- AuSnSb (P-43m): HSE06 (remark: doubtful: it includes the strain energy of another functional's geometry) ΔEf 0.02 eV atom⁻¹
- Y3Ru2Al (P4/mmm): LDA ΔEf -0.38 eV atom⁻¹
- BaIn2Te4 (I422): HSE06 atomic volume 38.3 Å³ per atom
- Ba2ScBiO6 (R-3): TPSS (remark: doubtful) electron effective mass 0.55 m0
- Ba4Ru2SO7 (C2/m): PET-MAD-S 1.6 (machine-learned potential) atomic volume 16.4 Å³ per atom
- Cd4HgS4Te (Cm), +1.6% biaxial strain in the (001) plane: SevenNet-0+D3(BJ) (machine-learned potential) atomic volume 27.2 Å³ per atom
- Ni2AuAgIn4 (P2/m): PBEsol ΘD (elastic) 201.7 K
- MnFe3 (Pmmn): MEAM (force field) (remark: without LO-TO splitting) top zone-centre optical mode 249 cm-1
- Ba2IrO4 (I4/mmm): r²SCAN atomic volume 15.3 Å³ per atom
- AlNiO3 (R3c): PBEsol ΘD (elastic) 760.9 K
- CrRhPtPd (P4mm), +3% biaxial strain in the (100) plane, other dimensions held: HSE06 calculated VBM–CBM gap 0.00 eV
- Sr2AlNbO6 (Fm-3m): HSE06 ΔEf -3.15 eV atom⁻¹
- C6H3I3 (P212121), at 1.5 GPa: rVV10 hole effective mass (harmonic mean over directions) 1.242 m0
- BaBiO3 (Pm-3m), at 16 GPa: HSE06 density of states N(E) averaged over approximately EF ± 0.2 eV 0.112 states/eV per atom
- Bi2AlS4I (C2/m), +2% biaxial strain in the (001) plane: r²SCAN atomic volume 27.1 Å³ per atom
- Be4ZnTe5 (I-4m2): PBEsol (remark: without LO-TO splitting) top zone-centre optical mode 524 cm-1